Calculated properties

1T-PtSe2 monolayer, free-standing, with adjacent upper-face and lower-face Se vacancies at minimum separation and one Ga atom, saddle-point geometry for through-sheet diffusion
functional: r2SCAN+rVV10
out-of-plane distance from the centre plane of the sheet: 0.00 Å
QTAIM charge of Ga: 0.87 e
Hirshfeld atomic spin moment, Ga: 0.00 μB
N↑ − N↓: 1 μB
shortest Ga-Pt distance: 2.29 Å
energy penalty for distorting the sheet: 1.52 eV

amorphous InGaO_x (In/Ga = 2/1), Ga atom (bonded to 5 O; 3.79 Å from the defect) at an O vacancy (charge 0; the missing O was bonded to 1 In and 2 Ga; nearest metals In at 1.5 Å, Ga at 1.9 Å, In at 3.2 Å, Ga at 3.2 Å and Ga at 3.4 Å)
functional: DFT (r2SCAN)
remark: such values missed their lab check; a learned potential made the glass; includes a lasting rearrangement of the glass
gallium-71 quadrupolar coupling C_Q: 14.2 MHz
quadrupolar asymmetry parameter η_Q: 0.51

reaction Ru(acac)2(CO)2* → Ru(acac)(CO)2* + acac* on Ru(10-11), acac: acetylacetonate
functional: harmonic transition-state theory on optB88-vdW//rev-vdW-DF2
remark: the same calculation in rev-vdW-DF2 missed its lab check on barriers
log10 k_fwd (s⁻¹) at 200 °C: 11.2
log10 k_fwd (s⁻¹) at 300 °C: 11.5
log10 k_fwd (s⁻¹) at 400 °C: 11.7
lg(k_rev/s⁻¹) at 300 °C, site-normalised, unit coverages: 0.5
log10 of the reactive sticking probability at 300 °C: 0.0

α-cristobalite SiO2(101) surface with 4.9 single silanol groups per nm², band of the bend of CH bonded to two C and Hf (the 6th highest in wavenumber of 6 such; 3 modes per cell) at the reacting site before the step O-Hf(C5H5)(NMe2)(OH)* + H2O → O-Hf(C5H5)(OH)2* + HNMe2 (earlier: HfCp(NMe2)3 binds at O-H and loses NMe2 as HNMe2, then H2O replaces the grafted group's NMe2 with OH, releasing HNMe2), in-plane cell area of 1.6 nm²
functional: r2SCAN+rVV10
remark: not checked against measurements
surface-normal component of the infrared intensity per cell: 18 km/mol

3C-GaP, complex formed by Ga-site Si and a vacancy on the Ga sublattice, charge -1, spin 1/2, about C1 symmetry, nucleus: P with 4 Ga at 2.36 to 2.38 Å, 3.84 Å from the atom with the most spin, the higher in isotropic coupling's size of 2 such
functional: DD-PBE0 on HSE06 geometries
remark: the isotropic part lacks core polarization
A_iso(³¹P): 34.1 MHz
anisotropic part of the ³¹P hyperfine tensor, (A∥ − a_iso)/2: 15.2 MHz

amorphous form of Ga2O3, O atom (bonded to 3 Ga; to 4 Ga without the defect; 2.06 Å from the defect) at an O vacancy holding one H (charge -1; as H on metal; the missing O was bonded to 3 Ga; nearest metals Ga at 1.9 Å, Ga at 2.0 Å, Ga at 2.2 Å, Ga at 3.0 Å and Ga at 3.2 Å)
functional: DFT (r2SCAN)
remark: not checked against measurements; a learned potential made the glass; metals trap two of the electrons; without the cell's charged background, about 0.2 eV higher per unit of positive charge; with the core hole its sign may differ
initial-state O 1s core-level shift (CLS) from the mean O binding energy in the defect-free film: -0.58 eV
initial-state ΔBE(O 1s) vs. the same atom without the defect: -0.22 eV

oxygen vacancy complexed with hydrogen in the vicinity of the interface of amorphous Al2O3 with bixbyite-type In2O3(001), at a depth of 0.0 Å in amorphous Al2O3 from interface 2
functional: hybrid DFT (HSE06)
remark: one site in one model; includes a wider rearrangement of the stack; a lower structure may be missing; the passivant doesn't stay bonded at the defect; its depth differs with its charge; not checked against measurements
hydrogen binding energy referenced to the isolated atom in the n-type limit (Fermi energy at the CBM of bixbyite In2O3, positive if favorable): 3.24 eV

gaseous Hf(NH2)2(NMe2), name: diamido(dimethylamido)hafnium
functional: G0W0@ωB97X-D3(BJ)//ωB97X-D3(BJ)
remark: not checked against measurements
negative of the energy of occupied level 13 relative to vacuum, counted from the highest, degenerate levels grouped: 15.9 eV
negative of the energy of occupied level 14 relative to vacuum, counted from the highest, degenerate levels grouped: 15.9 eV
negative of the energy of occupied level 15 relative to vacuum, counted from the highest, degenerate levels grouped: 19.9 eV
negative of the energy of occupied level 16 relative to vacuum, counted from the highest, degenerate levels grouped: 22.9 eV
negative of the energy of occupied level 17 relative to vacuum, counted from the highest, degenerate levels grouped: 25.4 eV
negative of the energy of occupied level 18 relative to vacuum, counted from the highest, degenerate levels grouped: 27.1 eV

amorphous HfO2 with 6.7 F per nm², C atom (bonded to 2 C and O) of intact adsorbed hexafluoroacetylacetone (enol), coverage 0.84 per nm²
functional: PBEsol ΔSCF on r2SCAN+rVV10 geometries
remark: not checked against measurements; one small patch, and a learned potential made the glass; the surface is metastable, as it has a lower form; a bond of the surface opens
C 1s core-level shift vs. gas-phase hexafluoroacetylacetone (reference C bonded to O and 2 C, 1.23, 1.43 and 1.54 Å from its non-H neighbours): -1.66 eV

O diffusion along the coincidence interface of Rh(111) with Si-terminated 3C-SiC(111), lattices matched 4:3 by surface cells, in-plane rotation 30°, SiC lattice strained to fit by 0.7% and 0.7%
functional: DFT (r2SCAN)
remark: this method missed its lab check; an idealized interface
Q ∥ [-101] (incl. any defect formation): 1.93 eV
Q ∥ [1-21] (incl. any defect formation): 1.93 eV
change in diffusion activation energy from bulk to boundary (direction of lowest activation energy): 0.40 eV
effective boundary activation energy with segregation, Q_gb + E_seg, minus the bulk activation energy (lowest-Q direction): -1.52 eV

amorphous In-Ga oxide (In:Ga = 1:1), O atom (neighbours Ga at 1.96 Å (which has 4 O), Ga at 2.00 Å (4 O), In at 2.15 Å (5 O), In at 2.23 Å (6 O); 2.98 Å from the defect) at an O vacancy (charge +2; the missing O was bonded to 1 In and 2 Ga; nearest metals In at 2.2 Å, Ga at 2.4 Å, Ga at 2.8 Å, In at 2.9 Å and In at 3.4 Å), 1 eV broadening, energy scale calibrated to ZnO's measured peak
functional: r2SCAN with half a core hole
remark: not checked against measurements; a learned potential made the glass; includes a lasting rearrangement of the glass
O K-edge XANES peak height (absolute cross section, peak 1 of 3): 2.17 Mb
σ_abs at O K-edge peak 2 of 3: 0.63 Mb
O K-edge XAS peak height (absolute cross section, 3rd of 3 peaks): 0.81 Mb

hexagonal TaN (P-62m), vacancy-mediated migration of Ca, Ta-site species + V_Ta pair, chemical-potential range cut off by elemental precipitation or spontaneous vacancies, stability against other compounds not imposed
functional: RPBE on r2SCAN geometries
remark: the same calculation in r2SCAN missed its lab check; may not be converged with the cell's size; diffusion in real samples may be far faster
activation energy of diffusion with equilibrium vacancies, Ta-rich: 6.10 eV
activation energy of diffusion with equilibrium vacancies, N-rich: 4.13 eV